Calculations on Nb5V3S20 (space group Cm) with r2SCAN+rVV10 yield a cell volume per atom of 19 Å³/atom.
With r2SCAN, we obtain for the (110) surface of In3CuSe5 (space group P1, triclinic) a surface energy σ of 0.4 J/m^2.
With r2SCAN+rVV10, we obtain for HgY (space group Pm-3m, cubic) a magnetic moment of 0.0 μB/atom.
With r2SCAN, we obtain for Zr2BaF10 (space group C2/c, monoclinic) an enthalpy of formation of -4.1 eV per atom.
With r2SCANh, we obtain for BaPb7Zr4Ti4O24 (space group Fmm2) a calculated Eg of 3.3 eV.
With r2SCAN, we obtain for the (100) surface of Sr4PI5 (space group C2/m, monoclinic) an ionization energy of 4.9 eV.
Calculations on V6CrGa (space group Pm-3) with r2SCAN yield a mass density of 6.71 g/cc, an energy relative to competing phases of 32 meV per atom, a cohesive energy of 4.41 eV per atom and an electronic DOS g(EF) of 0.76 per eV per atom.
Calculations on NaAlTe2 (space group I-42d) with r2SCAN yield an enthalpy of formation of -0.8 eV per atom.
Calculations on TbVO4 (space group I41/amd) with the free ion's multiplets yield a μ_eff (free f ion, 300 K) of 9.7 μB.
With r2SCAN, we obtain for V6MnGa (space group R-3m) a shear modulus of 55 GPa and an elastic modulus of 143 GPa.
With r2SCAN+rVV10, we obtain for the (112) surface of NaCdBi (space group Pnma) a surface energy σ of 0.5 J/m^2.
Calculations on the (110) surface of Mg2Te3O8 (space group C2/c) with HSE06, as a correction to r2SCAN+rVV10 (remark: about 0.4 eV less on a face of like energy) yield a HSE06 ionization potential of the most stable surface of 6.93 eV and an electron affinity χ calculated with HSE06 of 2.20 eV.